| compound | symmetry | functional | density of states within about 0.4 eV of the Fermi energy [states/eV per atom] | maximum spin magnetic moment on a single atom [Bohr magnetons] |
|---|---|---|---|---|
| DyPtSb | I-4m2 | MGGAC | 1.134 | 4.648 |